Simulation summary

At the r2SCAN meta-GGA level, In2AsSb (space group P4mm) (started as Pmm2) shows a density of 6.655 g/cc, a mean nearest-neighbor separation of 2.810 Å, a lattice parameter a of 5.741 Å, a c-axis length of 12.91 Å and a shortest In nearest-neighbor distance of 2.871 Å.
According to DFT (PBEsol), Ta3Nb3C2As4 (space group P-3m1) has a density of 10.48 g/cc, a mean nearest-neighbor separation of 2.452 Å, a lattice parameter a of 3.223 Å, a c-axis length of 20.16 Å and an As-site bond length averaged over the 6 nearest neighbours of 2.679 Å.
According to DFT (PBEsol), LaYSe3 (space group P3m1) has a density of 5.657 g/cc, a mean nearest-neighbor separation of 2.888 Å, a lattice parameter a of 4.675 Å, a c-axis length of 7.207 Å and a mean distance between the Se site and its first-shell neighbors of 3.217 Å.
At the DFT (PBEsol) level, Pb2BiVO6 (space group Amm2) shows a density of 7.654 g/cc, a mean nearest-neighbor separation of 1.989 Å, a lattice parameter a of 7.528 Å, a lattice parameter b of 6.288 Å, a c-axis length of 7.061 Å and a Bi-site bond length averaged over the 6 nearest neighbours of 2.378 Å.
According to r2SCAN meta-GGA, TaVCN (space group P-6) has a density of 10.01 g/cc, a mean nearest-neighbor separation of 2.024 Å, a lattice parameter a of 5.100 Å, a c-axis length of 5.700 Å and a mean distance between the V site and its first-shell neighbors of 2.054 Å.
At the DFT (PBE) level, Mg3CuO4 (space group Pm-3m) shows a density of 4.353 g/cc, a mean nearest-neighbor separation of 2.122 Å, a lattice parameter a of 4.245 Å and a Cu-site bond length averaged over the 6 nearest neighbours of 2.122 Å.
According to DFT (PBEsol), LaLuSc2O6 (space group R3) has a density of 5.879 g/cc, a mean nearest-neighbor separation of 2.126 Å, a lattice parameter a of 5.737 Å, a c-axis length of 14.85 Å and a Lu-site bond length averaged over the 6 nearest neighbours of 2.225 Å.
At the DFT (PBEsol) level, ScAu2 (space group Fd-3m) shows a density of 12.85 g/cc, a mean nearest-neighbor separation of 2.873 Å, a lattice parameter a of 7.684 Å and an Au-site bond length averaged over the 6 nearest neighbours of 2.717 Å.
According to DFT (PBE), ScSi2VO8 (space group I-4m2) has a density of 3.825 g/cc, a mean nearest-neighbor separation of 1.701 Å, a lattice parameter a of 6.418 Å, a c-axis length of 5.903 Å and a Sc-site bond length averaged over the 8 nearest neighbours of 2.182 Å.
At the DFT (PBEsol) level, Cr2MoO9 (space group P-3m1) shows a density of 3.926 g/cc, a mean nearest-neighbor separation of 1.802 Å, a lattice parameter a of 5.156 Å, a c-axis length of 6.319 Å and a Cr-site bond length averaged over the 6 nearest neighbours of 1.794 Å.
Experiment gives Ta2O5 (β (orthorhombic)) a density of 8.18 g/cm³ (296 K). At the DFT (PBEsol) level, Ta2O5 (space group Pbam) shows a density of 6.018 g/cc, a mean nearest-neighbor separation of 1.864 Å, a lattice parameter a of 5.709 Å, a lattice parameter b of 11.95 Å, a c-axis length of 3.574 Å and a shortest Ta nearest-neighbor distance of 1.821 Å.
At the PBE+D3(BJ) level, ordered AlSe0.5S0.5 (space group P-3m1) shows a density of 2.987 g/cc, a mean nearest-neighbor separation of 2.382 Å, a lattice parameter a of 3.636 Å, a c-axis length of 16.02 Å and an Al-site bond length averaged over the 4 nearest neighbours of 2.428 Å.